Computed values

- reaction (Cp)* → cyclo[CCHCHCHCH]* + H* on Si-terminated PtSi(011) (axes b < a < c): RPBE//rev-vdW-DF2 (remark: not checked against measurements) energy of reaction with all species adsorbed separately -0.25 eV
- an isolated pair of neutral H and Ag atoms, lowest electronic state found, head-on collision, by centre-of-mass energy: scalar-relativistic ωB97M-V (remark: not checked against measurements) r_min at 1 eV 1.121 Å, r_min at 3 eV 1.041 Å, r_min at 10 eV 0.887 Å, r_min at 30 eV 0.706 Å, r_min at 100 eV 0.508 Å, r_min at 300 eV 0.3465 Å
- amorphous Si3N4 with 4.3 NH2 and 4.3 NH per 100 Å² of surface, reaction N-H* + HfCl4 → N-HfCl3* + HCl at a full inhibitor layer of benzenethiol (bound by PhSH + NH2* → C6H5S* + NH3; 3.4 per nm²), less one molecule per cell,, 1.16 nm² cell, gas at 10 Pa: transition-state theory on ωB97M-V//r2SCAN+rVV10 (remark: not checked against measurements; its edge-sharing tetrahedra may be unusually reactive; one patch of a glass that a learned potential made; the slab has a lower form; with estimated vibrations) activation energy of the reaction from the adsorbed state, from the local Arrhenius slope at 250 °C 1.56 eV, log10[k(250 °C)/s⁻¹] for the adsorbed precursor state reacting -1.9, base-10 logarithm of the reverse rate coefficient in s⁻¹ at 250 °C 6.8, Arrhenius desorption energy E_des of the gaseous product, T = 250 °C 0.40 eV, log10 k_des (k_des in s⁻¹) for the gaseous product at 250 °C 11.9, log10 of the reaction probability per impingement at T = 250 °C -6.2
- interstitial H in amorphous In-Zn oxide (In:Zn = 1:2): HISS (remark: a learned potential made the glass; the activation energy is too high, to judge by measurements) sample-to-sample standard deviation of the long-range migration barrier out of the deepest site, charge state +1 0.09 eV
- Co substituting for Si at the coincidence interface of B20 CoSi(001) with Ta-terminated WC-type TaN(0001), one antisite atom per 1.54 nm², matched at 8:21 surface cells, rotated by 0°, TaN strained by -0.5% and -1.5%: RPBE (remark: the same calculation in r2SCAN missed its lab check; an idealized interface, with no sites tried inside the TaN; the interface was relaxed in a higher electronic state; the host has moments that may be an artifact; the conductor would break within itself first) per-antisite change in the ideal work of separation (Rice–Wang), CoSi fracture surface, negative if embrittling 0.72 eV
- gaseous CrBr3: PBE0-D3(BJ) relative energy of the broken-symmetry doublet (quartet = 0) 85.7 kJ/mol
- first transition state in the aqueous cleavage of the Si-O bond of Si(OH)3-OAs(OH)2 (a cluster model of arsenic-doped oxide) by OH⁻, 3 further explicit waters, etchant at 1 mol/L, associative path; at this point: Si-O forms and H transfer: ωB97M-V/SMD//B3LYP-D4 Wiberg index of the scissile Si–O bond to the leaving group 0.72, IAO atomic charge at the Si centre 1.85 e, IAO partial charge of the leaving oxygen atom -0.98 e, WBI of the forming Si–O bond 0.37
- buckled-dimer p(2×2) phase of the pristine Ge(100) surface, etch step F2(g) → 2 F (each on 1 Ge) (F2 breaking its F-F bond), 1.28 nm² cell: r2SCAN+rVV10 (remark: its k-points omit Γ, so the gap may be too wide) slab valence band maximum (VBM) including surface states, relative to vacuum, before reaction -4.99 eV, E_LUMO − E_vac of the slab before reaction -4.58 eV
- amorphous HfO2 with 6.7×10¹⁴ OH/cm², dichlorobis(cyclopentadienyl)hafnium adsorbed on a full inhibitor layer of (dimethylamino)trimethylsilane (bound by SiMe3(NMe2) + H* → SiC3H9* + C2H7N; 2.5 per nm²), less one molecule per cell,, 1.19 nm² cell: HSE06-D3(BJ)//r2SCAN+rVV10 (remark: not checked against measurements; one patch of a glass that a learned potential made) energy change on adsorption of the intact molecule (negative if bound) -1.33 eV
- Si-doped monoclinic HfO2 (P21/c) with 6.25% of cation sites substituted, clamped to the polar phase's (001) plane at -1% biaxial strain, in its own lowest orientation, one quasi-random Hf30Si2O64 cell: DFT-PBEsol (remark: not checked against measurements; the monoclinic phase is strongly distorted) shortest edge length of the pseudo-cubic unit cell 4.938 Å, intermediate-length cell edge in the pseudocubic setting 5.212 Å, largest pseudocubic lattice parameter 5.358 Å
- aqueous cleavage of the Si-O bond of SiF3-OSi(OH)3 (a cluster model of SiO2) by water (helped by NH4⁺), 3 further explicit waters, etchant at 1 mol/L, associative path: ωB97M-V/C-PCM//B3LYP-D4 (remark: this method missed its lab check) relative Gibbs energy of the pre-reactive complex (25 °C, separated reactants as zero) 21.2 kJ/mol, free energy of the Si–O bond-forming transition state TS1 relative to the isolated reactants at 25 °C 33.4 kJ/mol, free energy of intermediate 1 (adduct) at 25 °C with respect to the separated reactants 24.9 kJ/mol, Gibbs free energy of the second transition state (H transfer) relative to the separated reactants at 25 °C 33.1 kJ/mol, relative free energy at 25 °C of the adduct formed as the second intermediate, with the sum of the isolated reactants set to zero 24.2 kJ/mol, G_rel of the 3rd TS (H transfer, T = 25 °C, zero at separated reactants) 43.7 kJ/mol
- gaseous MoO(Me-amd)⁺, singlet, cation of: (N,N'-dimethylacetamidinato)oxomolybdenum: ωB97X-D3(BJ) Mo–O distance 1.624 Å, distance from the molybdenum centre to a ligand nitrogen atom 2.012 Å, N-Mo-N bond angle 65 degrees, min ∠N-Mo-O 113 degrees, largest angle subtended at Mo by N and O 114 degrees
- clean Ru(0001) surface, Cl atom (bonded to Mo, and to Ru of the surface; one of 2 alike) of intact adsorbed MoCl5, coverage 0.99 per nm²: PBEsol ΔSCF on r2SCAN+rVV10 geometries (remark: not checked against measurements) Cl 2p3/2 core-electron binding energy shift (ΔCEBE) relative to Cl bound to H in an isolated HCl molecule once the adsorbate-free substrate's work function is added -3.48 eV
- clean TiN(100) with adsorbed BF3, coverage 0.86 per nm², intact: vdW-DF2 d_min(B_ads-N_surf) 1.52 Å
- Mo5Si3 (I4/mcm), Mo vacancy: DFT-PBEsol (remark: the same calculation in r2SCAN missed its lab check on diffusion in compounds) Em along c 2.05 eV, c-axis diffusion activation energy Q, E_f + Em, stoichiometric composition at 300 °C 3.21 eV
- Si(001)-(2×1) with all other surface sites capped by H, reaction SiHCl3(g) → SiHCl2* + Cl* (dissociative adsorption; SiHCl2 goes to the Ge atom and Cl to the Si atom) at the two atoms of one dimer (bare Si and bare Ge), 2.36 nm² cell: RPBE//r2SCAN+rVV10 (remark: not checked against measurements) energy of adsorption before reaction, with negative values for bound states 0.16 eV, E_rxn (product vs. separated reactants) -1.22 eV
- amorphous In-Ga-Zn oxide (In:Ga:Zn = 4:2:3), O atom (bonded to 2 In, 1 Ga and 1 Zn; to 2 In, 2 Ga and 1 Zn without the defect; 2.46 Å from the defect) at an O vacancy holding one H (charge +1; as H on metal; the missing O was bonded to 2 In and 1 Ga; nearest metals Ga at 1.7 Å, In at 2.2 Å, In at 2.3 Å, Zn at 2.7 Å and Zn at 3.5 Å): LAK on r2SCAN geometries (remark: such values missed their lab check; a learned potential made the glass) ¹⁷O quadrupolar coupling constant C_Q 2.44 MHz
- aqueous conversion of [Ta(H2PO2)(OH)4(H2O)] (octahedral, singlet, ligand bound by 1 O) to [TaO(H2PO2)(OH)2(H2O)] (square pyramidal, singlet, ligand bound by 1 O), balanced by liquid water; ligand, in any protonation state: hypophosphite: LC-ωPBE-D3(BJ)/SMD//B3LYP-D4 with no outer waters (remark: not checked against measurements) ΔG° at 25 °C 25.8 kJ/mol
- HfF4(100), ligand transfer F* + BBr3 → Br* + BFBr2, which hands Br to a top Hf atom (originally bonded to 6 F), 1.52 nm² cell: r2SCAN+rVV10 zero-point correction to the activation barrier from the adsorbed state -0.04 eV, zero-point correction to the apparent activation barrier, measured from the separated reactants 0.00 eV, ZPE correction to the adsorption energy before reaction 0.04 eV, zero-point energy correction to the reaction energy, from separated reactants to separated products 0.02 eV
- amorphous InGaZnO4 of low density (5.24 g/cm³), O atom (neighbours Zn at 1.93 Å (which has 3 O), Zn at 1.94 Å (4 O), Zn at 2.01 Å (4 O), In at 2.26 Å (6 O); 3.41 Å from the defect) at an O vacancy holding one H (charge -1; as H on metal; the missing O was bonded to 2 Ga and 1 Zn; nearest metals Ga at 1.8 Å, Ga at 1.9 Å, Zn at 2.4 Å, Zn at 3.1 Å and Zn at 3.3 Å): HSE06 ΔSCF on r2SCAN geometries (remark: not checked against measurements; a learned potential made the glass; metals trap two of the electrons, and in HSE06 such forms are almost never as stable as charge +1; without the cell's charged background, about 0.2 eV higher per unit of positive charge) ΔEB(O 1s) with respect to the pristine-film O average 0.20 eV
- magnesium-doped wurtzite ZnO (33.3% of cation sites), (0001) film at -1% biaxial strain, one quasi-random Zn32Mg16O48 cell: r2SCAN+rVV10 average volume per cation 23.21 Å³, ratio of the c to the a lattice parameter 1.626, average internal structural parameter u 0.3778, average in-plane stress (positive = tensile, negative = compressive) -2.2 GPa
- unpassivated silicon (100) in the p(2×2) tilted-dimer structure, Si atom (bonded to 2 H and 2 I) of intact adsorbed SiH2I2, coverage 0.85 per nm²: PBEsol ΔSCF on r2SCAN+rVV10 geometries (remark: its lab check passed, but had no case like this; at best metastable, as a reacted form is lower; less sure, as electrons probably drifted into a level that the hole pulls down) silicon 2p3/2 ionisation energy referred to the adsorbate-free surface's vacuum level after calibration against a single measured line 106.73 eV, Si 2p3/2 CLS relative to the substrate component 2.39 eV
- H-transfer step from adsorbed CH3C(O)2CHC(CH3)O to the Mo(111) surface, CH3C(O)2CHC(CH3)O* → CH3C(O)2CHC(CH2)O* + H*: RPBE//rev-vdW-DF2 activation barrier relative to the adsorbed reactant 0.24 eV
- reaction Al(acac)(CH3)2* → Al(CH3)2* + acac* on Rh(111), acac: acetylacetonate: optB88-vdW//rev-vdW-DF2 (remark: the same calculation in rev-vdW-DF2 missed its lab check) energy of the activated complex relative to the reactant in the gas phase -1.01 eV